Computed values

Formula, Symmetry, Case, Theory, Remark, "Ea^eff (V_Zr, a axis, 300 °C), formation + migration [eV]", Effective activation energy for diffusion along a via the Si antisite-vacancy pair at 300 °C (formation + migration) [eV], "Ea,eff(Zr_i, ∥a, 300 °C), formation plus migration [eV]"
orthorhombic ZrSi, Cmcm, Si-rich by 0.2 at.%, PBEsol + dilute-defect thermodynamics, the same calculation in r2SCAN missed its lab check on diffusion in compounds; a lower path may exist, 4.33, 3.48, 10.83